## Mg-doped polar orthorhombic Hf0.5Zr0.5O2 (Pca2₁) with Mg on 3.12% of cation sites and charge-compensating vacancies on 1.56% of O sites, film orientation (001), biaxial strain 0%, alloy model: one Zr16Hf15MgO63 SQS, domain state: single, tensor axes: 1 = long axis, 3 = P direction from the fluorite reference
GGA-PBEsol results
remark: not checked against measurements
stiffness coefficient C11: 360 GPa
stiffness coefficient C22: 375 GPa
stiffness coefficient C33: 374 GPa
stiffness coefficient C23: 126 GPa
stiffness coefficient C13: 113 GPa
stiffness coefficient C12: 142 GPa

## B-doped wurtzite GaN with B on 4.17% of cation sites, unstressed single-domain crystal, disorder represented by a single Ga46B2N48 quasirandom cell
HSE results
remark: not checked against measurements
stiffness coefficient C11: 377 GPa
stiffness coefficient C12: 135 GPa
stiffness coefficient C13: 99 GPa
stiffness coefficient C33: 412 GPa
stiffness coefficient C44: 104 GPa

## Al-doped polar orthorhombic ZrO2 (Pca2₁) with Al on 6.25% of cation sites and charge-compensating vacancies on 1.56% of O sites, film orientation (001), biaxial strain -3%, alloy model: one Zr30Al2O63 SQS, domain state: single, tensor axes: 1 = long axis, 3 = P direction from the fluorite reference
GGA-PBEsol results
remark: not checked against measurements
stiffness coefficient C11: 412 GPa
stiffness coefficient C22: 390 GPa
stiffness coefficient C33: 423 GPa
stiffness coefficient C23: 159 GPa
stiffness coefficient C13: 134 GPa
stiffness coefficient C12: 201 GPa

## wurtzite Al0.67Sc0.33N with Si on 12.5% of the cation sites and compensating vacancies on 4.17% of the cation sites, stress-free, one quasi-random Al24Sc16Si6N48 cell, single domain
r2SCAN+rVV10 results
remark: not checked against measurements
stiffness coefficient C11: 287 GPa
stiffness coefficient C12: 137 GPa
stiffness coefficient C13: 117 GPa
stiffness coefficient C33: 224 GPa
stiffness coefficient C44: 93 GPa